Compound, Symmetry, System, Functional, Average volume per atom [Å³/atom]
HfYN2, R-3m, -, r2SCAN, 12.8
Sn4CuAu2, C2/m, +1.5% biaxial strain in the (010) plane, PBEsol, 22.3
ZrTi4C4, I4/m, -, N12, 11.4
Zn2Pb2S3Te, Amm2, at 2 GPa, r2SCAN, 26.6
HfSiC2, R3m, +1.5% uniaxial strain along [0001], PBEsol, 13.0
MnLaGe, P4/nmm, +1% uniaxial strain along [001], BEEF-vdW, 21.7
VWMo2Se5Te3, Pm, -, rev-vdW-DF2, 22.3
AlZn2Cu5, I4/mmm, -, LDA, 11.8